First-principles data

InS6Ti3 (#164), substitutional arsenic on the sulfur site (site 1 of 3), 1 in 18 | r2SCAN+rVV10 | density of states N(E) averaged over approximately EF ± 0.4 eV: 0.333 states/eV per atom
BaCu2Si (#166), substitutional lithium on the copper site, 1 in 16 | vdW-DF-C09 | density of states N(E) averaged over approximately EF ± 0.4 eV: 0.440 states/eV per atom
As2RhZr6 (#157), neutral vacancy on the zirconium sublattice (14-fold site), 27-atom cell | HSE06 | density of states N(E) averaged over approximately EF ± 0.4 eV: 0.610 states/eV per atom
GeLa4Te3 (#65) | rMS-RPBEl | density of states N(E) averaged over approximately EF ± 0.4 eV: 0.450 states/eV per atom